DFT-r2SCAN predicts that the (001) surface of MgGa2O4 [P4122] (ending in half a plane of Ga over MgGaO4) has a filled surface states above valence top of 0.17 eV and a tensile surface stress averaged over directions of 1.8 N/m.
r2SCAN+rVV10 gives a (101)-oriented surface of BaMgBiF [P4/nmm, #129] (outermost layer Bi, subsurface MgF) a filled surface states above valence top of 0.31 eV and a tensile surface stress averaged over directions of 0.2 N/m.
r2SCAN+rVV10 predicts that a (001)-oriented surface of příbramite (CuSbSe2) (outermost layer Sb, subsurface Se) has a filled surface states above valence top of 0.10 eV and a tensile surface stress averaged over directions of 0.1 N/m.
DFT-r2SCAN predicts that a (10-14)-oriented surface of ilmenite LiNbO3 (outermost layer O, subsurface 2 O) has a filled surface states above valence top of 0.21 eV and a tensile surface stress averaged over directions of 0.6 N/m.
r2SCAN+rVV10 predicts that a (011)-oriented surface of Bi2ZnF12 [P-1, #2] (outermost layer F, subsurface F and F) has a filled surface states above valence top of 0.40 eV and a tensile surface stress averaged over directions of 0.3 N/m.
r2SCAN+rVV10 predicts that the (010) surface of Mg4Se3S [Pmn21] (ending in Mg2SeS over Mg2Se2) has a filled surface states above valence top of 0.15 eV and a tensile surface stress averaged over directions of -0.1 N/m.
DFT-r2SCAN gives the (201) surface of Mg2GeS4 [Pnma] (ending in S (out of 3 S) over half a plane of Mg, MgS, 2 S (out of 3 S) and Ge) a filled surface states above valence top of 0.26 eV and a tensile surface stress averaged over directions of 0.4 N/m.
DFT-r2SCAN gives a (01-12)-oriented surface of ordered Ga1.5Al0.5O3 [R-3, #148] (outermost layer 2 O, subsurface 2 Ga) a filled surface states above valence top of 1.02 eV, an empty surface states below conduction bottom of 0.20 eV and a tensile surface stress averaged over directions of 0.6 N/m.
DFT-r2SCAN gives a (010)-oriented surface of CaNb2O6 [C2/m, #12] (outermost layer CaNb2O6, subsurface CaNb2O6) a filled surface states above valence top of 0.40 eV and a tensile surface stress averaged over directions of 1.3 N/m.
DFT-r2SCAN predicts that the (10-10) surface of LaInO3 [P63cm] (ending in O over LaInO, O and LaInO3) has a filled surface states above valence top of 0.29 eV and a tensile surface stress averaged over directions of 0.4 N/m.
DFT-r2SCAN gives a (001)-oriented surface of Ba(N3)Cl [P2_1/m, #11] (outermost layer N, subsurface 2 N) a filled surface states above valence top of 0.29 eV and a tensile surface stress averaged over directions of 0.6 N/m.
r2SCAN+rVV10 gives the (110) surface of Cs2TaCl6 [Fm-3m] (ending in 2 Cl over Cs2TaCl2) a filled surface states above valence top of 0.14 eV and a tensile surface stress averaged over directions of 0.1 N/m.
DFT-r2SCAN gives a (10-10)-oriented surface of NiCN2 [P6_3/mmc, #194] (outermost layer CN2, subsurface 2 Ni) a filled surface states above valence top of 0.38 eV, an empty surface states below conduction bottom of 0.13 eV and a tensile surface stress averaged over directions of 0.8 N/m.
r2SCAN+U gives a (001)-oriented surface of farringtonite-type Co3(PO4)2 [P2_1/c, #14] (outermost layer half a plane of Co, subsurface O) a filled surface states above valence top of 0.16 eV, an empty surface states below conduction bottom of 0.93 eV and a tensile surface stress averaged over directions of -1.1 N/m.
r2SCAN+U+rVV10 gives a (101)-oriented surface of C4H12N2O6V2 [P2_1/c, #14] (outermost layer half a plane of O2H2, subsurface H (out of VCNH), H (out of COH3), COH2 (out of COH3), VCN (out of VCNH), half a plane of O2H2 and O2H2) a filled surface states above valence top of 1.20 eV, an empty surface states below conduction bottom of 2.22 eV and a tensile surface stress averaged over directions of 0.1 N/m.
r2SCAN+U predicts that a (001)-oriented surface of CsBa2Cr2F11 [I4/mmm, #139] (outermost layer half a plane of CsF, subsurface Cr) has a filled surface states above valence top of 0.76 eV, an empty surface states below conduction bottom of 1.50 eV and a tensile surface stress averaged over directions of -0.2 N/m.
r2SCAN+rVV10 gives a (010)-oriented surface of YPSe3S [P-1, #2] (outermost layer half a plane of S, subsurface Y) a filled surface states above valence top of 0.10 eV and a tensile surface stress averaged over directions of -0.2 N/m.
DFT-r2SCAN gives a (001)-oriented surface of β-Mg2SiO4 (outermost layer half a plane of Mg2O8, subsurface Mg) a filled surface states above valence top of 1.51 eV, an empty surface states below conduction bottom of 1.53 eV and a tensile surface stress averaged over directions of 1.0 N/m.
r2SCAN+U+rVV10 predicts that the (010) surface of K2CoCl4 [P21/c] (ending in Cl over KCl) has a filled surface states above valence top of 0.42 eV and a tensile surface stress averaged over directions of 0.0 N/m.
DFT-r2SCAN gives a (010)-oriented surface of Li2ZnSiO4 [P2_1/c, #14] (outermost layer LiZnO2, subsurface SiO) a filled surface states above valence top of 0.39 eV and a tensile surface stress averaged over directions of -1.2 N/m.
r2SCAN+rVV10 gives the (100) surface of Mg2SnSe4 [Pnma] (ending in Mg over 2 Se) a filled surface states above valence top of 0.29 eV and a tensile surface stress averaged over directions of -0.9 N/m.
r2SCAN+U predicts that a (110)-oriented surface of InV2O6 [P-1, #2] (outermost layer 2 O, subsurface 2 O and V2O) has a filled surface states above valence top of 0.17 eV and a tensile surface stress averaged over directions of 2.7 N/m.
DFT-r2SCAN predicts that a (100)-oriented surface of CaZr(AsO4)2 [I-4m2, #119] (outermost layer O, subsurface O and CaZrAs2O4) has a filled surface states above valence top of 0.42 eV, an empty surface states below conduction bottom of 0.21 eV and a tensile surface stress averaged over directions of 1.6 N/m.
DFT-r2SCAN predicts that the (010) surface of beta-Al2TiO5 [Cmcm] (ending in 2 O over 2 Al) has a filled surface states above valence top of 0.20 eV and a tensile surface stress averaged over directions of 1.6 N/m.